DFT results

BaCaMgZn (space group F-43m) by PBEsol+D3(BJ) => density of states within about 0.4 eV of the Fermi level 0.865 states/eV per atom
CdZn3S3Te (space group P3m1), Cu substituting for Cd (next to 1 S and 3 Te), 1 in 6 by DFT-PBEsol => calculated gap between filled and empty levels 0.000 eV
In7Pt3 (space group Im-3m, No. 229), Cu incorporated on the In sublattice (Cu_In) (4-fold site), 1/28 substitution by r2SCAN+SOC => density of states within about 0.4 eV of the Fermi level 0.283 states/eV per atom
B2 iron monoaluminide, Ir incorporated on the Al sublattice (Ir_Al), 1/16 substitution by BLYP (remark: doubtful: it includes the strain energy of another functional's geometry) => substitution energy 0.6 eV
InCaB2O6 (space group R-3, No. 148), Si incorporated on the B sublattice (Si_B), 1/8 substitution by DFT-r2SCAN => density of states within about 0.4 eV of the Fermi level 0.443 states/eV per atom
Au3PdMn2 (space group Cmmm, No. 65), neutral vacancy on the Au sublattice (V_Au) (next to 4 Au, 6 Mn and 2 Pd), 36-site supercell, all Δμ = 0 relative to the elemental phases by r2SCAN+rVV10 (remark: doubtful: it includes the strain energy of another functional's geometry) => formation energy 1.5 eV
Zn2HgSSe2 (space group Cm, No. 8), (010)-oriented surface, d_slab = 6.0 Å by HISS => electron affinity 3.7 eV
PtZn2Al (space group P63/mmc), neutral Pt-on-Zn antisite, 32-atom cell by r2SCAN+SOC => density of states within about 0.4 eV of the Fermi level 0.243 states/eV per atom